First-principles data

## monoclinic Bi2SrO4 (C2/m, monoclinic), Na replacing Sr, site fraction 1/4
PET-OMat-S+D3(BJ) (machine-learned potential) results
substitution energy: 4.44 eV

## monoclinic InAg2Se2S (Cc, monoclinic), Ga replacing In, site fraction 1/6
HSE results
substitution energy: -0.20 eV

## tetragonal Ta2Si (I4/mcm, tetragonal), Ag replacing Ta, site fraction 1/16
MS-PBEl results
remark: doubtful: it includes the strain energy of another functional's geometry
substitution energy: 2.01 eV

## Y5Rh2Ag (Fmmm), Cu substituting for Ag, 1 in 4
HSE results
substitution energy: 0.44 eV

## thortveitite-type Sc2Si2O7, Bi replacing Si, site fraction 1/8
LDA results
remark: doubtful: it includes the strain energy of another functional's geometry
substitution energy: 8.70 eV

## α-As2Te3, Co replacing Te (site 3 of 3), site fraction 1/18
HSE results
remark: doubtful: it includes the strain energy of another functional's geometry
substitution energy: 2.49 eV

## monoclinic Y6Sb5Se (C2/m, monoclinic), Si replacing Sb (site 2 of 3), site fraction 1/15
PET-OMat-S (machine-learned potential) results
substitution energy: 0.87 eV

## D022 Al3Nb, Ge replacing Al (site 2 of 2), site fraction 1/27
MACE-MPA-0 (machine-learned potential) results
substitution energy: 0.43 eV